Computed values

h-ScN [P63/mmc], started as wurtzite / HSEsol / calculated lowest direct band-gap energy E_dir: 2.213 eV [measured: ScN (rock-salt, Fm-3m): smallest direct gap 2.1 eV]
SrCaHfAlO6 [#216] / rVV10 / cell volume per atom: 12.4 Å³ per atom